Computed values

compound; case; theory; remark; kinetic energy of the scattered Ar [eV]; ratio of outgoing to incoming kinetic energy for scattered argon [%]; angle between the outgoing direction of the reflected Ar and the surface normal [°]; scattering angle θ of reflected argon (from the direction of incidence) [°]
clean (100) surface of Si0.5Ge0.5 with a p(2×2) arrangement of buckled dimers; one impact of a neutral 50 eV Ar atom, incident at 55° from the normal, on a line that passes 0.66 Å from Si 3.0 Å below the top and 1.91 Å from Si 1.8 Å below the top, slab at 0 K; r2SCAN molecular dynamics; "not checked against measurements; one trajectory, not a mean"; 4.01; 8.0; 21; 143
bare Cu(111); one impact of a neutral 35 eV Ar atom, incident along the normal, aimed at a point 0.1 Å from the middle of the widest gap between the top atoms, on a line that passes 1.36 Å from Cu at the top and 1.47 Å from Cu at the top, slab at 0 K; r2SCAN molecular dynamics; one trajectory, not a mean; 2.39; 6.8; 1; 179
bare Si(100)-p(2×2) surface with asymmetric dimers; one impact of a neutral 25 eV Ar atom, incident at 75° from the normal, on a line that passes 1.56 Å from Si at the top and 1.55 Å from Si 0.7 Å below the top, slab at 0 K; r2SCAN molecular dynamics; "not checked against measurements; one trajectory, not a mean"; 20.07; 80.3; 74; 33
clean amorphous Al2O3 surface; one impact of a neutral 50 eV Ar atom, normal impact, 0.1 Å off the highest Al site, straight-line path 0.10 Å from an Al 0.5 Å beneath the top and 1.69 Å from an O at the top, slab temperature 0 K; r2SCAN molecular dynamics; "not checked against measurements; one trajectory, not a mean; a learned potential made the glass"; 1.40; 2.8; 56; 124